{"compound": "Nb₂O₅ (niobium(V) oxide)", "space_group": "Cmcm, no. 63", "system": "(023) face", "method": "the study of adsorption in HSE06+D4 (starting from r2SCAN's structures)", "adsorption energy of CO by HSE06+D4 [eV]": -0.54}